DFT results

BiSc(BO3)2 (space group R-3) by r²SCAN -> position of the strongest infrared absorption band 1206 cm^-1, integrated intensity of the strongest infrared absorption band 6593 km/mol, total integrated IR intensity 11805 km/mol, highest LO frequency of the IR-active modes 1354 cm^-1